Computed values

MgCdZn6S8 (space group P-42m) was studied in DFT (r2SCAN), where its lattice constant a equals 5.485 Å and its lattice constant c equals 10.97 Å.
A (100) slab of Cd4HgS4Te (space group No. 44) (8.5 Å thick film) was studied in DFT-PBEsol, where its calculated smallest direct gap equals 0.899 eV.
Within DFT-PBEsol, V8Ni (space group No. 139) is found to have a density of states within about 0.4 eV of the Fermi level of 1.169 states/eV per atom.
Within r2SCAN+SOC, a (100) slab of MgLaIrGe2 (space group No. 119) (6.2 Å thick film) is found to have a density of states within about 0.2 eV of the Fermi level of 0.640 states/eV per atom.
Ca3MgCuSe5 (space group No. 44) was studied in DFT-PBEsol, where its calculated band gap equals 0.0 eV.
HfZrSn (space group Pnma) was studied in r2SCAN+SOC, where its density of states within about 0.4 eV of the Fermi level equals 0.748 states/eV per atom.
A neutral vacancy on the Se sublattice (V(Se)) (next to 1 Cd and 3 Hg) in Cd3Hg2Se2Te3 (space group No. 8) (30-atom supercell, elemental reference states) was studied in MACE-MPA-0 (machine-learned potential), where its formation energy equals 1.3 eV.
Mn at the Fe position (Mn(Fe)) in FePd5Au2 (space group No. 139) (1/4 substitution) was studied in DFT-PBEsol, where its density of states within about 0.4 eV of the Fermi level equals 0.995 states/eV per atom, its spin polarisation near the Fermi level equals 7.98 %, its net spin moment of the cell equals 0.483 μB and its largest spin moment on one atom equals 4.088 μB.
Li2ClBr (space group No. 122) was studied in DFT (r2SCAN), where its lattice constant a equals 5.635 Å and its lattice constant c equals 11.29 Å.
Within DFT-PBEsol, a (100) slab of ZrSnO4 (space group No. 119) (7.9 Å thick film) is found to have a surface energy of 1.0 J/m².
A neutral vacancy on the Mn sublattice (V(Mn)) in Mg3MnN3 (space group No. 63) (28-atom supercell, elemental reference states) was studied in DFT-PBEsol (remark: doubtful: it includes the strain energy of another functional's geometry), where its formation energy equals 4.6 eV.
Within HSE06+D3, a sheet of BSe (space group Fmm2) (3 layers) is found to have a mean distance to the nearest neighbour of 1.893 Å, a height between the outermost atoms of 18.39 Å and a mean spacing of the layers of 7.414 Å.
Zr at the Sr position (Zr(Sr)) in cubic strontium ferrate(IV) (1/7 substitution) was studied in DFT (r2SCAN) (remark: doubtful: the result may have an error that comes from the set-up or the analysis), where its mean distance from the doped site to its 12 nearest neighbours equals 2.542 Å.
Within DFT (LDA), WRh2Al (space group No. 123) is found to have a volume of 14 Å³ per atom.
Within HSE06+D3(BJ), Hf2TaS2Se4 (space group No. 156) is found to have a density of states within about 0.4 eV of the Fermi level of 0.216 states/eV per atom.
Rb at the K position in KGaH (space group C2/m, No. 12) (1 in 24) was studied in r2SCAN+D4, where its substitution energy equals 0.1 eV.
Within LDA+U, Ca3AlO (space group No. 221) is found to have a volume of 21 Å³ per atom.
Within DFT-PBEsol, Zr4AuAs (space group No. 124) is found to have a volume of 20 Å³ per atom.
Within r2SCAN+rVV10+SOC, Sn2PtSe6 (space group No. 162) is found to have a formation energy of -0.5 eV per atom.
Within r2SCANh, BaCaMgMoO6 (space group No. 216) (remark: doubtful: the cell and its end members may not have kept one structure) is found to have an energy of mixing from Ba2MgMoO6 and Ca2MgMoO6 in the Fm-3m structure of 19.90 meV/atom.
A neutral Ru-on-Sc antisite defect (Ru(Sc)) (site 3 of 3) in Sc5TiRu6 (space group No. 65) (supercell size: 36 atoms) was studied in DFT (r2SCAN), where its density of states within about 0.4 eV of the Fermi level equals 0.667 states/eV per atom.
Within MEAM (force field), VNi5 (space group C2/m) (remark: without LO-TO splitting) is found to have a highest zone-center phonon frequency of 443 cm⁻¹.
Within PET-OMAD-S (machine-learned potential), RhPdGa (space group I4mm) is found to have an elastic constant C44 of 87.21 GPa, a Poisson's ratio (Hill average) of 0.347, a longitudinal speed of sound in a polycrystal of 4.967 km/s, a transverse speed of sound in a polycrystal of 2.403 km/s and an elastic Debye temperature of 334.8 K.
A (110) surface slab of La3AuZn2 (approx. thickness 8 Å, Hg instead of the outermost Au) was studied in HSE12s+SOC, where its calculated band gap equals 0.0 eV.